Simulation summary

r2SCAN+U gives K2Mn3O7 in P-1 a net magnetization of 0.75 μB per atom.
r2SCAN+rVV10 predicts that C8H8CuN2O6 in P21/c has a net magnetization of 0.04 μB per atom.
r2SCAN+U+rVV10 gives Ag2HgMnCl6 in R3, No. 146 a net magnetization of 0.00 μB per atom.
r2SCAN predicts that V12MnSn3 in Pmmm, No. 47 has a net magnetization of 0.00 μB per atom.
r2SCAN predicts that Ti12CuAl3 in P4/mmm, No. 123 has a net magnetization of 0.00 μB per atom.
r2SCAN+U+rVV10 predicts that HgMoCl6 in P-1 has a net magnetization of 0.00 μB per atom.
r2SCAN predicts that La6N5 in C2/m, No. 12 has a net magnetization of 0.10 μB per atom.
r2SCAN+U+rVV10 gives MnGa2Cl8 in Pc, No. 7 a net magnetization of 0.45 μB per atom.